First-principles data

At the DFT-PBEsol level, the band of the Si-O stretch of O bonded to Hf and Si (mixed with the Hf-O stretch of O bonded to Hf and Si; one mode per cell) at the reacting site after the step O-H* + Hf(MeCp)2Me(OMe) → O-Hf(MeCp)Me(OMe)* + MeCpH on low-cristobalite SiO2(101) (single-silanol coverage: 4.9 nm⁻²) (1.6 nm² supercell) (remark: not checked against measurements; the product may have lower forms; rough, from few k-points) shows an infrared intensity per cell, sum of the two in-plane polarizations of 190 km/mol.
At the r2SCAN+rVV10 level, the band of the skeletal bend at N bonded to two C, Ru and Ti (2 modes per cell) at the reacting site after the step Ti(NMe2)4 → Ti(NMe2)3* + NMe2* on clean Ru(0001) surface (1.0 nm² supercell) (remark: not checked against measurements; the product may have lower forms) shows an infrared band strength per cell for out-of-plane polarisation of 0.6 km/mol.
According to DFT-PBEsol, the band of the symmetric C-H stretch of CH3 bonded to Si (3 modes per cell) at the reacting site after the step O-H* + SiMe3(NMe2) → O-SiMe3* + HNMe2 on OH-terminated amorphous InGaZnO4 (6.9 OH nm⁻²) (1.2 nm² supercell) (remark: not checked against measurements; one small patch, and a learned potential made the glass; the product may have lower forms; rough, from few k-points) has an infrared intensity per cell, sum of the two in-plane polarizations of 37 km/mol.
According to rev-vdW-DF2, the band of the C-H stretch of CH3 bonded to N (the lower in wavenumber of 2 such; one mode per cell) at the reacting site after the step SiMe3(NMe2) → SiMe3* + NMe2* on clean Mo(110) surface (1.1 nm² supercell) (remark: not checked against measurements; the product may have lower forms) has an infrared band strength per cell for out-of-plane polarisation of 1.8 km/mol.